formula  symmetry  theory  result
trigonal NaLiReF6 (sodium lithium rhenium fluoride)  No. 163  r²SCAN shifted to the HSE06 gap  refractive index at long wavelengths 1.50; electronic permittivity 2.24; refractive index at 589 nm 1.51; birefringence at long wavelengths 0.027; birefringence at 589 nm 0.028; Abbe number 70
monoclinic TcI3Cl  No. 12  r²SCAN+rVV10  largest spin moment within a sphere 1.89 μB
orthorhombic intermetallic Cs3In2Bi3  No. 63  r²SCAN+rVV10  plasma frequency 0.27 eV; rms Fermi velocity 2.48 ×10⁵ m/s; lowest plasma frequency 0.16 eV; highest plasma frequency 0.37 eV
monoclinic Pd2Ni2Ti2ZrAs4  No. 6  r2SCAN  resistivity times mean free path along worst axis 98.5 ×10⁻¹⁶ Ω m²
monoclinic Tl4BiF7 (thallium bismuth fluoride)  No. 12  r²SCAN+rVV10  nearest neighbours (Bi–F) 2.25 Å; nearest neighbours (Tl–F) 2.42 Å
C16H20FeLiN  P-1  r²SCAN+rVV10  mean Bader basin volume (Li) 3.3 Å³; mean Bader basin volume (Fe) 10.2 Å³; mean Bader basin volume (C) 9.7 Å³; mean Bader basin volume (N) 10.7 Å³; mean Bader basin volume (H) 6.8 Å³
monoclinic KBe4B3O9  No. 13  r2SCAN  elastic constant (C46) 25.0 GPa
K9Eu3Si12O32F2  P-1  r2SCAN  electrons per atom (filled shells, Si 3p) 0.9; band centre from the valence band top (filled shells, Si 3p) -5.02 eV; electrons per atom (filled shells, O 2p) 5.1; band centre from the valence band top (filled shells, O 2p) -3.07 eV; electrons per atom (filled shells, F 2p) 5.8; band centre from the valence band top (filled shells, F 2p) -1.48 eV
tetragonal intermetallic Ti5MoBi2  No. 139  r2SCAN  mean Bader basin volume (Ti) 13.5 Å³; mean Bader basin volume (Mo) 24.6 Å³; mean Bader basin volume (Bi) 27.4 Å³
rhombohedral Au2GaGe (gold gallium germanide)  No. 160  r2SCAN  unscreened plasma energy of free electrons 7.64 eV; least unscreened plasma energy over polarisations 7.39 eV; lowest plasmon 11.35 eV; plasmonic quality −ε1/ε2 at 633 nm 1.5; sunlight absorbed by an opaque piece 19 %; daylight through a 10 nm film 18 %
monoclinic Cs2KTl3Cl6 (cesium potassium thallium chloride)  No. 12  r²SCAN+rVV10  electron density of states mass 1.3 m_e; effective density of conduction states at 300 K 3.6e+19 per cm³; distance to the next conduction band 0.20 eV; hole mass 2.1 m_e; hole density of states mass 3.9 m_e; effective density of valence states at 300 K 1.9e+20 per cm³
hexagonal intermetallic HfZn2  No. 189  r2SCAN  plasma frequency 1.85 eV; rms Fermi velocity 3.61 ×10⁵ m/s; resistivity times mean free path 54.7 ×10⁻¹⁶ Ω m²; lowest plasma frequency 1.41 eV; highest plasma frequency 2.51 eV; resistivity times mean free path along best axis 32.0 ×10⁻¹⁶ Ω m²
tetragonal intermetallic Ni4PtCu4  No. 139  r2SCAN  log moment slope with log volume 4.92; hydrostatic bulk modulus 189 GPa
triclinic TlIn2TiBr6 (thallium indium titanium bromide)  No. 2  r²SCAN+U+rVV10 shifted to the HSE06 gap  refractive index at long wavelengths 2.17; electronic permittivity 4.70; refractive index at 589 nm 2.32; birefringence at long wavelengths 0.051; birefringence at 589 nm 0.081; onset of direct absorption at 1 per μm 2.35 eV
triclinic potassium tricyanomethanide  No. 2  r2SCAN  mean electron effective mass 8.80 electron masses
monoclinic RbBi2F8 (rubidium bismuth fluoride)  No. 12  r2SCAN  formation energy -2.54 eV per atom